{"compound": "Ba3 Bi1 Ga1 O2 Sr3", "space_group": "No. 115", "method": "r2SCAN+rVV10", "remark": "doubtful: the cell and its end members may not have kept one structure", "enthalpy of mixing ΔH_mix from the P4/mmm end members Ba6GaBiO2 and Sr6GaBiO2 [meV/atom]": 19.69}